1. AlN (10-10) surface, otherwise clean, reaction Ga(C2H5)3(g) + NH2* → NH(Ga(C2H5)2)* + C2H6(g) (exchange with a surface group; the two bonds swap partners) at a surface Al atom, neighbouring N site occupied by H, cell area 1.23 nm²: r2SCAN+rVV10 (remark: crowded by its periodic images) zero-point correction to the activation barrier (from the adsorbed state) -0.14 eV, zero-point correction to the transition-state energy (relative to the separated reactants) -0.07 eV
2. MoOCl4 on the (110) surface of molybdenum precovered with 10.7 CO species per nm², cell cross-section 1.12 nm^2: optB88-vdW//rev-vdW-DF2 (remark: the same calculation in rev-vdW-DF2 missed its lab check on clean surfaces; a pose with a barely broken bond is lower; an adsorbed state may be short-lived; it may split as it lands) adsorption energy (negative if bound) -0.52 eV
3. alpha-quartz silicon(IV) oxide, S_O–Sn_Si pair, charge +1, spin 1/2, about C1 symmetry, nucleus: O with 1 Si at 1.62 Å and 1 Sn at 1.91 Å, 3.04 Å from the atom with the most spin: DFT-HSE06 net p spin on the atom (in its PAW sphere) 0.021 electrons
4. gas-phase dissociative ionization e⁻ + Ti(OEt)2 → Ti(OEt) + OEt⁺ (rearranged) + 2 e⁻: CCSD(T)//ωB97X-D3(BJ) (remark: not checked against measurements; a ground state's spin is unsure) thermochemical threshold energy at 0 K 11.59 eV
5. hexagonal TaB2 (tantalum diboride) (space group No. 191), vacancy-assisted Rh migration, Ta-site substitutional–vacancy pair, vacancy also on the Ta site: DFT-r2SCAN (remark: this method missed its lab check; the ideal crystal is unstable in this method) activation energy of diffusion at a fixed vacancy concentration 4.71 eV
6. cubic Ir (iridium) (space group No. 225), cleavage along a (111) plane doped with Pt at Ir sites, Γ_Pt = 3.91 nm⁻² (1 per 4 primitive 2D cells), cell charge q = 0, cleavage between atomic planes spaced by 2.22 Å, pre-cleavage state with Pt in the host: DFT-r2SCAN Bader charge of Pt -0.15 e, shortest Pt-Ir distance 2.718 Å, expansion normal to the sheet 0.05 Å
7. monoclinic (P21/c) HfO2 with Y on 3.12% of the cation sites and V on 3.12% of the cation sites, stress-free, one quasi-random Hf30YVO64 cell: r2SCAN+rVV10 density 9.882 g/cm³, effective polar phonon frequency 330 cm-1
8. diamond-cubic germanium, Pt_Ge, at the measured lattice, charge +1, spin 1/2, about C3v symmetry, nucleus: Pt with 4 Ge at 2.41 Å, part of the defect and with the most spin: DFT-HSE06 (remark: transition-metal guests' couplings missed their lab check; sensitive to the k-mesh; much of the isotropic part may be the PAW potential's error; rough, as it's sensitive to the k-mesh; the orbital term is left out, and may be large) isotropic ¹⁹⁵Pt hyperfine coupling a -285 MHz
9. hexagonal NbN (niobium(III) nitride) (space group No. 187), vacancy-assisted Bi migration, N-site substitutional–vacancy pair, vacancy also on the N site: PBEsol on r2SCAN geometries (remark: not checked against measurements) solute-vacancy binding energy (positive if they attract) 0.55 eV
10. bare Si(111), with adatoms and rest atoms (2×2), one impact of a neutral 50 eV Ar atom, 0° incidence, line of flight 1.28 Å from Si located 1.3 Å under the top and 1.35 Å from Si located 1.8 Å under the top, surface temperature 0 K: PBEsol on r2SCAN geometries (remark: not checked against measurements; not converged with the k-mesh; one trajectory, not a mean) lasting energy change (of the relaxed slab holding the Ar and whatever left it, at rest, over the untouched slab and the free projectile) 10.80 eV
11. monoclinic HfO2 (space group P21/c), In on Hf's site next to interstitial Li, charge +1, spin 1/2, about C1 symmetry, nucleus: In with 7 O at 2.11 to 2.46 Å and 1 Li at 2.36 Å, part of the defect, 4.44 Å from the atom with the most spin: r2SCAN on HSE06 geometries quadrupole coupling eQVzz/h of ¹¹⁵In 167 MHz, net spin on the atom (in its Voronoi cell) 0.003 electrons
12. a single W adatom on Cu(100) with Mg in a quarter of its top layer: r2SCAN+rVV10 (remark: functionals disagree on its spin; the added element's arrangement is assumed) distance to the nearest Cu atom (at the easiest hop's saddle) 2.39 Å, height above the clean surface's outermost atom (at the easiest hop's saddle) 1.70 Å, Bader charge (at the easiest hop's saddle) -0.35 e, magnitude of its Hirshfeld spin moment (at the easiest hop's saddle) 4.11 μB
13. am-Ga2O3, Ga atom (neighbours O at 1.80, 1.84, 1.85 and 1.94 Å; nearest metal Ga at 2.96 Å; 2.4 Å from the defect) at interstitial H (charge +1; as a hydroxyl; nearest metals Ga at 2.3 Å, Ga at 2.4 Å, Ga at 2.4 Å, Ga at 2.5 Å and Ga at 2.9 Å): DFT-r2SCAN (remark: such values missed their lab check; a learned potential made the glass) quadrupole coupling C_Q of ⁷¹Ga 29.8 MHz, field-gradient asymmetry η 0.37
14. non-crystalline In–Ga–Zn oxide with [In]:[Ga]:[Zn] = 1:1:2, O atom (bonded to 1 In, 1 Ga and 2 Zn; 3.12 Å from the defect) at an O vacancy holding two H (charge +2; as one H on metal and a hydroxyl; the missing O was bonded to 2 In and 2 Zn; nearest metals Zn at 1.9 Å, In at 2.2 Å, In at 2.5 Å, Zn at 2.6 Å and Ga at 3.3 Å): DFT-r2SCAN (remark: not checked against measurements; a learned potential made the glass; without the cell's charged background, about 0.2 eV higher per unit of positive charge; with the core hole its sign may differ) initial-state O 1s binding-energy shift (relative to its element's mean in the defect-free film) 0.48 eV, initial-state O 1s binding-energy shift (relative to the same atom without the defect) 0.40 eV
15. sapphire (aluminium oxide), C_Al–H_i pair, charge-state-specific ground-state geometry: DFT-r2SCAN (remark: not checked against measurements) lowest principal value of the elastic dipole (positive if it expands the crystal) (charge 0) -3.7 eV, middle principal value of the elastic dipole (positive if it expands the crystal) (charge 0) -3.7 eV, highest principal value of the elastic dipole (positive if it expands the crystal) (charge 0) 15.0 eV
16. wurtzite gallium mononitride (space group No. 186), Pd_Ga, neutral defect with 3 unpaired electrons, concentration 1 × 10²⁰ cm⁻³, directionally averaged: r2SCAN + T-matrix and Boltzmann transport (remark: this method missed its lab check; leaves out scattering by the defect's spin or reorientation) lattice thermal conductivity at 300 K (free paths limited by boundaries to 20 nm) 16.8 W/(m K), lattice thermal conductivity at 300 K (free paths limited by boundaries to 100 nm) 36.7 W/(m K), lattice thermal conductivity at 300 K (free paths limited by boundaries to 1000 nm) 68.7 W/(m K)
17. am-InGaZnO4, In atom (with a share of the trapped electrons; neighbours O at 2.15, 2.19, 2.22 and 2.33 Å; nearest metal Ga at 2.68 Å; 4.92 Å from the defect) at an O vacancy holding one H (charge -1; as H on metal; the missing O was bonded to 1 In, 2 Ga and 1 Zn; nearest metals Zn at 1.9 Å, Ga at 1.9 Å, In at 2.5 Å, Ga at 2.9 Å and Ga at 3.1 Å): DFT-r2SCAN (remark: such values missed their lab check, which had only other elements; a learned potential made the glass; it may ionize in a larger cell; metals trap two of the electrons, and in HSE06 such forms are almost never as stable as charge +1; includes a lasting rearrangement of the glass) quadrupole coupling C_Q of ¹¹⁵In 162 MHz, field-gradient asymmetry η 0.76
18. Ge–H bond of the SiGe model cluster Ge(SiH3)3–H oxidized by aqueous H2O2 in the presence of F⁻, 3 extra waters included explicitly, relative to the preassociated etchant at 1 M, single-step oxidation path: ωB97M-V/SMD//B3LYP-D4 (remark: this method missed its lab check; probably too high, as this functional overestimates saddles with a long O-O bond) electronic energy of the transition state relative to the separated reactants (Ge-O forms, H-O forms, Ge-H breaks, O-O breaks and H transfer) 120.2 kJ/mol
19. solid Cr(C10H21O)3O (C10H21O has SMILES CC(C)(C)C(C)([O-])C(C)(C)C), molecular solid, C2/c, 4 f.u. per primitive cell: r2SCAN+rVV10//rev-vdW-DF2 (remark: the same calculation in rev-vdW-DF2 missed its lab check on differences between like compounds) static sublimation energy (no vibrations) 166.4 kJ/mol, sublimation enthalpy at 298 K (estimated as the static energy minus 2RT) 161.5 kJ/mol
20. amorphous In-Zn oxide (In:Zn = 2:1), O atom (of a hydroxyl; neighbours Zn at 2.02 Å (which has 4 O), Zn at 2.13 Å (5 O), In at 2.24 Å (6 O); H at 0.982 Å; 0.98 Å from the defect) at interstitial H (charge +1; as a hydroxyl; nearest metals Zn at 2.3 Å, In at 2.6 Å, In at 2.6 Å, Zn at 2.6 Å and In at 2.9 Å), 1 eV broadening, energy scale calibrated to ZnO's measured peak: r2SCAN with half a core hole (remark: not checked against measurements; a learned potential made the glass) peak cross-section of the O K-edge absorption (1st of 3 peaks) 1.11 Mb, peak cross-section of the O K-edge absorption (2nd of 3 peaks) 1.26 Mb, peak cross-section of the O K-edge absorption (3rd of 3 peaks) 1.32 Mb
21. chlorotrimethylsilane on the bare ZrN(100) surface, non-dissociative adsorption, θ = 0.73 nm⁻²: vdW-DF2 (remark: at best metastable, as a reacted form is lower in r2SCAN+rVV10) shortest bond from adsorbate Cl to surface Zr 3.00 Å
22. ruthenium substituted for nickel at the coincidence interface of NiAl(110) and oxygen-terminated alpha-quartz SiO2(0001), solute on an Ni site 1.5 Å from the interface, one per 1.74 nm², 15:8 cell match, 30° rotation, SiO2 strain 2.9% and 0.8%: DFT-r2SCAN (remark: not checked against measurements; an idealized interface, with no sites tried inside the SiO2; the partner has distorted) segregation energy from a substitutional site in bulk NiAl (negative if bound) -0.35 eV
23. an extra Br atom in amorphous Ti35Si22N43, mean over cells, most stable site half filled in equilibrium with ideal Br2 gas: RPBE on rescaled r2SCAN geometries (remark: not checked against measurements; a site's energy may be too low, if the glass itself settled; a most stable site has a host atom moved to another place, and a lower one may have been missed; the glass itself settled at a site, which makes this unsure; a learned potential made the glass) log10 of the gas pressure in bar (25 °C) -5.2, log10 of the gas pressure in bar (100 °C) -2.3, log10 of the gas pressure in bar (400 °C) 2.8
24. gas-phase TS for protolytic formation of PH2SiHCl2 from SiH2Cl2 and PH3 with release of H2, singlet pathway: ωB97X-D3(BJ) H-H distance (forming bond) 1.22 Å, H-H Mayer bond order (forming bond) 0.26
25. the gas-phase dissociation MnCp(CO)2(PF3)⁻ → MnCp(CO)(PF3)⁻ + CO: ωB97M-V//ωB97X-D3(BJ) (remark: not checked against measurements; the double hybrid and the other functionals disagree) dissociation energy at 0 K 0.75 eV
26. HfF4 surface with (-111) orientation, reaction Hf(CH3)2* + F* + Al(CH3)3(g) → Hf(CH3)3* + AlF(CH3)2(g) at a top Hf atom (originally bonded to 6 F), 1.78 nm^2 surface supercell: rev-vdW-DF2//r2SCAN+rVV10 (remark: not checked against measurements) reaction energy of the ligand's uptake 0.83 eV
27. gas-phase oxidative addition of SiHCl3 to NiCl2 to form NiH(SiCl3)Cl2: PBE0-D3(BJ)//ωB97X-D3(BJ) (remark: the same calculation in ωB97M-V missed its lab check on transition metals' reaction enthalpies; a species has a lower, rearranged form; a species has a lower isomer; a species is a high-lying quintet, not what would really form) reaction enthalpy at 298 K 307.0 kJ/mol
28. non-crystalline In-Ga oxide of metal composition In:Ga = 1:2, O atom (bonded to 1 In and 2 Ga at 1.85 to 2.27 Å), quenched sample no. 6, free of defects: r2SCAN with semicore states (remark: such values missed their lab check; a learned potential made the glass) quadrupole coupling C_Q of ¹⁷O 5.15 MHz
29. cubic AuAl2 (gold dialuminide) (space group No. 225), Si_Al: optB86b-vdW on r2SCAN geometries (remark: not checked against measurements) solution energy (against bulk Si and bulk Al) 0.95 eV
30. Pd replacing one Si atom at a depth of 0.6 Å in Ni-terminated δ-Ni2Si(100), crystal axes b, a, c in order of increasing length: RPBE on rescaled rev-vdW-DF2 geometries (remark: the same calculation in rev-vdW-DF2 missed its lab check on pure metals; the clean slab may be magnetic) substitution energy (Pd taken from solid Pd, Si returned to solid Si) 2.03 eV
31. AlH2(N(CH3)2)* decomposition to AlH2* and N(CH3)2* on the aluminum-terminated (100) surface of NiAl: rev-vdW-DF2 (remark: this method puts whole depositions too far uphill) reaction energy (each species adsorbed separately) 0.11 eV
32. cubic scandium(III) oxide (space group No. 206), Ru_Sc, at the 8a Wyckoff position with 6 O nearest neighbours, average distance 2.12 Å: DD-RSH-CAM (remark: less sure for a partly filled d or f shell; a charge may not be stable; an unsure finite-size correction; the host's gap may be too wide) transition level above valence band (-4/-5) 7.14 eV, transition level below conduction band (-4/-5) 0.14 eV